Computed values

According to r²SCAN+rVV10 with HSE06 band edges, the SrF2(110)/Ge(110) heterojunction, coincidence cell 2 has a valence offset (film less substrate) of -6.90 eV and a conduction offset (film less substrate) of 1.50 eV.

At the r²SCAN+rVV10 with HSE06 band edges level, the CeO2(111)/InSe(0001) [P63/mmc] heterojunction shows a valence offset (film less substrate) of -0.843 eV and a conduction offset (film less substrate) of 1.51 eV.